| compound | symmetry | functional | maximum shear-mode piezoelectric charge coefficient [pC/N] | maximum thickness-shear mode (TSM) coupling k² [%] |
|---|---|---|---|---|
| Sc₄TiO₈ | Cm | r²SCAN | 6.3 | 1.5 |